1. CaMgSi₂O₆ in non-crystalline form, reaction Si-O + H2O → Si-OH + H-O of one molecule with one Si-O bond, at one 1.68 Å bond picked as typical, with the attacked Si bonded to 4 O, and the leaving O to 2 Si and 1 Ca at angles of 89° and 124° to the bond: r2SCAN+rVV10 (remark: this method missed its lab check on reaction energies; a learned potential made the glass; other bonds change too; the search is unsure in glasses with a metal; includes a lasting rearrangement of the glass) reaction energy (from the free gas and the empty glass, negative if favourable) 0.34 eV
2. a-SiO₂ with an OH site density of 4.1 sites/nm², reaction O-H* + HfCpCl3 → O-HfCl3* + CpH (HfCpCl3 = trichloro(cyclopentadienyl)hafnium) at a full inhibitor layer of bis(dimethylamino)dimethylsilane (bound by SiMe2(NMe2)2 + H* → SiC4H12N* + C2H7N; 2.1 per nm²), 1.45 nm² cell: ωB97M-V//r2SCAN+rVV10 (remark: not checked against measurements; one patch of a glass that a learned potential made; the slab has a lower form) reaction energy (from the separated reactants to the adsorbed products) 0.05 eV
3. the reaction SiCl3F* → SiCl3* + F* on Co/Si-terminated CoSi(100): optB88-vdW//rev-vdW-DF2 (remark: not checked against measurements) reaction energy (each species adsorbed separately) -0.73 eV
4. *AlH(CH₃)₂ → *Al(CH₃)₂ + *H on the Al/Sc-terminated Al₃Sc(111) facet: RPBE//rev-vdW-DF2 (remark: this method puts whole depositions too far uphill) reaction energy (each species adsorbed separately) -0.32 eV
5. reaction Al(N(CH3)2)(CH3)2* → Al(CH3)2* + N(CH3)2* on Mo(110): rev-vdW-DF2 (remark: this method puts whole depositions too far uphill) reaction energy (each species adsorbed separately) -0.02 eV
6. MoSi₂(101̄1) surface reaction SiHI₂* → SiI₂* + H* (hexagonal crystal structure, Si-terminated slab): r2SCAN+rVV10//rev-vdW-DF2 (remark: not checked against measurements; the surface itself rearranges; an adsorbate has partly split) reaction energy (each species adsorbed separately) -0.50 eV
7. splitting of surface-bound Ta(NH)Cl into surface-bound TaCl and NH on the nitrogen-terminated (101̄1) face of the epsilon phase of TaN: r2SCAN+rVV10//rev-vdW-DF2 (remark: this method puts whole depositions too far uphill) reaction energy (each species adsorbed separately) 0.35 eV
8. reaction CO* → C* + O* on Ir(111) precovered with 3.9 CH per nm², 1.03 nm² cell: optB88-vdW//rev-vdW-DF2 (remark: not checked against measurements) reaction energy (each species adsorbed separately) 1.78 eV